Simulation summary

crystal	space group	system	functional	remark	result
Ti8Ir2Ga	C2/m, no. 12	-	r2SCAN-L	-	density of states within about 0.4 eV of the Fermi energy 1.073 states/eV per atom
Fe3Co2Pt3Ni4	Pm, no. 6	Pd_Ni center (next to 4 Fe, 5 Ni and 3 Pt), 1 out of 8	DFT-PBEsol	-	length of lattice vector a 5.184 Å; unit-cell edge length b 3.629 Å; lattice parameter c 8.153 Å; mean dopant-site bond length (CN = 12) 2.616 Å; atomic volume change ΔΩ/Ω_0 1.578 %
V5Se4	I4/m, no. 87	-	DFT (r2SCAN)	-	length of lattice vector a 9.265 Å; lattice parameter c 3.340 Å; ρ 6.610 g/cm³; ⟨d_NN⟩ 2.483 Å; shortest interatomic distance 2.464 Å
In3PAs2	P-3m1	-	DFT-PBEsol	-	length of lattice vector a 3.943 Å; lattice parameter c 9.719 Å
In5Ga3Te2Se6	P1, no. 1	Sn_In center (site 1 of 5), 1 out of 10	PET-OMAD-S+D3(BJ) (machine-learned potential)	-	substitution energy 0.57 eV
V2OF4	C2/c, no. 15	-	DFT (r2SCAN)	doubtful	hole effective mass (harmonic mean over directions) 7.638 m_0
BiInSe3	Pnma, no. 62	(100) surface, 4.9 Å thick	PBEsol+D3(BJ)	-	ionisation energy 5.41 eV
MoWS3	Pm	-	GFN1-xTB (tight binding)	-	volume 17.5 Å³ per atom
BH3S	Pmc21	Se substituting for S, 1 in 12	CAM-B3LYP	-	computed largest energy gap near the Fermi level 9.111 eV; computed energy gap between occupied and unoccupied states 9.111 eV
Rb5CuSb2	R-3m, no. 166	-	hybrid DFT (HSE06)	-	elastic tensor component C44 1.87 GPa; Poisson's ratio (Voigt–Reuss–Hill average) 0.357; polycrystalline longitudinal sound velocity 2.429 km/s; transverse wave speed c_T in a polycrystalline solid 1.146 km/s; Θ_D (elastic) 111.7 K
Hg2InSe	C2/m, no. 12	(010) surface, 10.2 Å thick	vdW-DF2	doubtful: it includes the strain energy of another functional's geometry	surface formation energy 0.39 J/m^2
CuPN2	I-42d, no. 122	Al_P center, 1 out of 8	hybrid DFT (HSE06)	-	computed largest energy gap near the Fermi level 2.637 eV; computed energy gap between occupied and unoccupied states 0.000 eV; total spin moment per cell 2 μ_B; maximum atom-resolved spin moment 0.205 μ_B